First-principles data

Calculations on the gas-phase reaction of Pt(CH3)2(cod) with Si2Cl6 giving Pt(SiCl3)(CH3)(cod) and SiCl3CH3 (cod: 1,5-cyclooctadiene) with ωB97X-D3(BJ) yield a S(products) − S(reactants) at 298 K and 1 bar of 5.5 J/(mol K) and a change in zero-point energy on reaction of 1.4 kJ mol⁻¹.
With HSE06-D3(BJ)//r2SCAN+rVV10 with a ωB97M-V cluster correction, we obtain for the etch step (*Si)2(*SiI)SiI + HF(g) → (*Si)2SiIF + *SiHI (HF breaking the Si-Si dimer bond) on I-Si(100) surface (2×1, 1 I on each dimer atom) (simulation box with 1.18 nm² in-plane area) (remark: not checked against measurements; includes the strain of a crowded layer) a binding energy of the reactant to the surface (negative if bound) of -0.20 eV and a relative energy of the product (separated reactants = 0) of 0.14 eV.
With r2SCAN meta-GGA, we obtain for a Zn atom (bonded to 4 O; 3.54 Å from the defect) at interstitial H (charge -1; as H on metal; nearest metals Zn at 1.6 Å, Zn at 1.8 Å, Zn at 3.1 Å, Zn at 3.2 Å and Ga at 3.3 Å) in amorphous Ga-Zn oxide (Ga:Zn = 1:5) (remark: such values missed their lab check; a learned potential made the glass; usually not the lowest form at this charge; the sign means little, as η is near 1) a ⁶⁷Zn NMR quadrupolar coupling parameter C_Q of 17.5 MHz and an asymmetry parameter of the nuclear quadrupole interaction of 0.90.
With r2SCAN+rVV10, we obtain for a top Cu atom (originally bonded to 3 Cl) carrying 1 Br (the surface has 1 Cl fewer) on (110) surface of CuCl (periodic surface cell, 1.60 nm² in area) (remark: the whole slab distorted, so it may not be the real surface) a Cu Bader charge of 0.58 e, an outward movement of the Cu atom of 0.00 Å, a d_min(Cu–surface) of 2.26 Å and a CN of Cu to the surface (remaining bonds, excluding ligands) of 2.
Calculations on Mo5Si3 in I4/mcm, #140 (W5Si3 prototype, fully relaxed shear in the (110)[001] slip system) with DFT (PBEsol) (remark: not checked against measurements) yield a critical engineering shear strain at the stress peak of 24.5 %.
With LAK on r2SCAN geometries, we obtain for an O atom (bonded to 1 In and 2 Ga; to 1 In, 1 Ga and 1 Zn without the defect; 3.60 Å from the defect) at an O vacancy with one H 3.5 Å away (charge -1; as H on metal; the missing O was bonded to 1 Ga and 3 Zn; the metals nearest to the vacant site are Zn at 1.5 Å, Ga at 1.7 Å, Zn at 2.0 Å, In at 3.3 Å and Ga at 3.5 Å) in amorphous mixed oxide of indium, gallium and zinc in the atomic proportions 3:2:1 (remark: such values missed their lab check; a learned potential made the glass; metals trap two of the electrons, and in HSE06 such forms are almost never as stable as charge +1) a NQCC C_Q for ¹⁷O of 4.43 MHz.
Calculations on AlH(CH3) adsorbed on Al/Ni-terminated NiAl(110) precovered with 3.0 (EtCp) per nm² (1.64 nm² cell) with rev-vdW-DF2 (remark: an adsorbed state may be short-lived) yield a nearest-neighbour Al_ads–Ni_surf distance of 2.33 Å, a shortest bond from adsorbate Al to surface Al of 2.74 Å, a nearest-neighbour H_ads–Ni_surf distance of 1.55 Å, an intramolecular Al–C bond length of the adsorbed species of 1.98 Å, an intramolecular C–H bond length of the adsorbed species of 1.10 Å and an intramolecular Al–H bond length of the adsorbed species of 1.87 Å.
With ωB97M-V/C-PCM//B3LYP-D4, we obtain for the aqueous cleavage of the Si-N bond of Si(CH2SiH3)(OH)2-NHSiH3 (a cluster model of SiCN) by water (helped by NH3) (3 further explicit waters, etchant at 1 mol/L, an alternative to the lowest path found, associative path) (remark: this method missed its lab check; ωB97M-V's Si-N barriers are far below those from measured etch rates) a Gibbs free energy barrier at 25 °C (largest rise from the reactants or any preceding minimum) of 91.6 kJ mol⁻¹.
Calculations on Rh(EtCp)(cod) adsorbed on Rh(211) precovered with 7.3 CO per nm² (1.78 nm² cell, cod: 1,5-cyclooctadiene) with RPBE//rev-vdW-DF2 (remark: the same calculation in rev-vdW-DF2 missed its lab check on clean surfaces; an adsorbate's ring lies on the surface, and has nearly left its metal; an adsorbed state may be short-lived) yield a ΔE_ads relative to the clean surface (positive = weaker adsorption) of 2.13 eV.
With HSE06 ΔSCF, we obtain for an O atom (bonded to 4 Hf at 2.21 to 2.32 Å; 2.9 Å from the defect's centre; 3.2 Å into the amorphous HfO2 from the interface) at an O vacancy (charge +2; 0.4 Å into the amorphous HfO2 from the interface) in a stack of amorphous HfO2 film on amorphous In3GaZn2O8 (remark: atoms' shifts narrowly missed their lab check; one small model of the interface; includes a wider rearrangement of the stack; atoms move off their sites) an O 1s chemical shift from the average binding energy in the bulk-like region of the amorphous HfO2 in the absence of the defect of 0.28 eV.
Calculations on B3-type ZnO:Zr with cation-site occupancies of 2.08% Zr and 2.08% compensating vacancies (zero external stress, random alloy modelled by one Zn46ZrO48 SQS) with r2SCAN+rVV10 yield a mean net Bader charge of Zn of 1.28 e, a mean net Bader charge of Zr of 2.51 e and a mean net Bader charge of O of -1.28 e.
With r2SCAN-D4/SMD//B3LYP-D4, we obtain for aqueous Si-Si bond cleavage of Si(OH)F-Si by F⁻ plus NH4⁺, ten-atom silicon cage capped with H, edge site, as on the (100) face (cluster model) (associative mechanism, 3 additional explicit waters, preformed etchant complex at 1 mol/L) (remark: this method missed its lab check) a Gibbs free energy barrier at 25 °C (largest rise from the reactants or any preceding minimum) of 29.9 kJ mol⁻¹ and a common logarithm of the transition-state theory (TST) rate per bond per second with 1 molar pre-associated etchant at 25 °C of 7.6.
With RPBE on r2SCAN geometries, we obtain for vacancy-assisted silicon migration in MoC in P-6m2, #187 (C-site substitutional–vacancy pair, vacancy also on the C site) (remark: not checked against measurements) a solute–vacancy binding energy (positive = attractive) of 0.18 eV.
Calculations on the reaction Sr(CF3COO)* + F* → Sr vacancy + SrF(CF3COO)(g) at a top Sr atom (originally bonded to 7 F) on (111) surface of SrF2 (periodic surface cell, 1.29 nm² in area) with r2SCAN+rVV10 (remark: not checked against measurements) yield an E_des(etch product) of 6.34 eV.
Calculations on a Cl atom (bonded to 2 Zr of the surface) of reacted SiH3Cl (split into SiH3 (on O) and Cl (on Zr)) on bare monoclinic ZrO2(-111) (coverage 0.75 per nm²) with HSE06 ΔSCF on r2SCAN+rVV10 geometries (remark: not checked against measurements; other products may be lower) yield an E_B(Cl 2p3/2) − E_B(Cl 2p3/2, Cl bonded to Si in SiH3Cl gas) of -2.98 eV.
Calculations on the elementary step *SiBrI → *SiBr + *I over Sc/Si-terminated ScSi(010) (lattice parameters ordered c < a < b) with optB88-vdW//rev-vdW-DF2 (remark: the same calculation in rev-vdW-DF2 missed its lab check; no saddle was found on the path; further bonds break past the saddle) yield a top of the proposed energy profile, referenced to the adsorbed reactant of 0.16 eV.
With ωB97M-V//ωB97X-D3(BJ), we obtain for the gas-phase abstraction Si(CH3)3(N(CH3)2) + NH2 → Si(CH2)(CH3)2(N(CH3)2) + NH3 an Eckart tunneling correction factor for the highest transition state at 100 °C of 8.7, an Eckart tunneling correction factor for the highest transition state at 200 °C of 3.7, an Eckart tunneling correction factor for the highest transition state at 300 °C of 2.4 and an Eckart tunneling correction factor for the highest transition state at 400 °C of 1.9.
With r2SCAN meta-GGA, we obtain for a Ga atom (neighbours O at 1.82, 1.85 and 1.91 Å; H at 1.63 Å; nearest metal In at 3.09 Å; 1.63 Å from the defect) at an O vacancy holding one H (charge +1; as H on metal; the missing O was bonded to 2 In and 1 Ga; nearest metals Ga at 2.0 Å, In at 2.3 Å, In at 2.7 Å, Zn at 3.7 Å and Ga at 3.8 Å) in amorphous In-Ga-Zn oxide (In:Ga:Zn = 10:1:1) (remark: not checked against measurements; a learned potential made the glass; without the cell's charged background, about 0.2 eV higher per unit of positive charge; with the core hole its sign may differ) an initial-state gallium 1s core-electron binding energy minus its mean value in the film without defects of 0.85 eV and a defect-induced initial-state shift in the Ga 1s binding energy of the same atom of 0.47 eV.
With optB88-vdW on rev-vdW-DF2 geometries, we obtain for an ordered monolayer of the amine C6H7N (R-NH2 → RNH2*, R = phenyl) on bare rutile GeO2(110) (remark: this kind of calculation missed its lab check; sensitive to the slab's thickness; at one density or more, not every molecule is bonded to the surface) a grafting density σ with minimum energy per molecule (σ = 2.8, 3.74 or 4.2) of 2.80 molecules/nm².
With PBEsol on HSE06 geometries, we obtain for Ge(Al)-Zr(Al) in 2H-AlN (charge -1, spin 1/2, about Cs symmetry, nucleus: Al with 4 N at 1.85 to 1.90 Å, 3.34 Å from the atom with the most spin, mean of 2 alike) (remark: the isotropic part lacks core polarization) an a_iso(²⁷Al) of 23.8 MHz and a b(²⁷Al) = (A_∥ − A_iso)/2 of 1.34 MHz.
With PBEsol ΔSCF on r2SCAN+rVV10 geometries, we obtain for an N atom (bonded to 3 Si, and to Ta of the surface) of intact adsorbed trisilylamine on adsorbate-free cubic-phase TaN(100) with structural distortion (adsorbed at a surface density of 0.65 × 10¹⁴ per cm²) (remark: its lab check passed, but had no case like this; the thin slab distorts; the surface is metastable, as it has a lower form; the slab is probably too thin, so it may be 0.4 eV off; at best metastable, as a reacted form is lower; a bond of the surface opens) a N 1s BE (vs. E_F, one-point calibration to experiment) of 398.58 eV and a N 1s binding energy shift relative to the substrate peak of -0.06 eV.
With HSE06 ΔSCF on r2SCAN+rVV10 geometries, we obtain for a C atom (bonded to 2 O and C) of intact adsorbed acetic acid on wurtzite ZnO(10-10) face after fluorination to 11.9 F atoms per nm² (adsorbed at a surface density of 0.75 × 10¹⁴ per cm²) (remark: its lab check passed, but had no case like this; the surface is metastable, as it has a lower form; less sure, as electrons probably drifted into a level that the hole pulls down) a binding energy E_b of the carbon 1s level with respect to the vacuum level of the surface without adsorbates (calibrated to one measured line) of 295.94 eV.
Calculations on HF2⁻-mediated Hf–O bond cleavage in Hf(OH)3–OAl(OH)2(H2O) in water, a cluster model of doped or mixed HfO2 (explicit solvation by 3 further H2O, 1 mol dm⁻³ etchant, mechanism in which the metal first coordinates the new ligand) with ωB97M-V/SMD//B3LYP-D4 (remark: this method missed its lab check; the metal has fewer neighbors than in many solids, so may react far more easily than its film; the metal may hold too few waters; ωB97M-V's barriers on metals are below measured ones; forms with a further bridge, which can be much lower, were left out) yield a contribution of the gas-phase electronic energy to Δ‡G at T = 25 °C of 52.8 kJ mol⁻¹, a continuum solvation correction ΔΔG_solv to the free-energy barrier at 25 °C of -12.2 kJ mol⁻¹, a ΔZPE term of the free-energy barrier ΔG‡ at 25 °C of -2.0 kJ mol⁻¹, a thermal enthalpy part of the Gibbs energy barrier at 25 °C of -2.0 kJ mol⁻¹ and a −TΔS‡ at 25 °C of 4.3 kJ mol⁻¹.
With binary-encounter-Bethe (BEB) theory on G0W0 levels//ωB97X-D3(BJ), we obtain for gaseous P(OMe)2 (name: dimethoxophosphorus) (remark: not checked against measurements) a Maxwellian EII rate coefficient at kT_e = 2 eV of 4.3e-16 m³/s, a Maxwellian EII rate coefficient at kT_e = 3 eV of 2.8e-15 m³/s, a Maxwellian EII rate coefficient at kT_e = 5 eV of 1.7e-14 m³/s and a Maxwellian EII rate coefficient at kT_e = 10 eV of 8.6e-14 m³/s.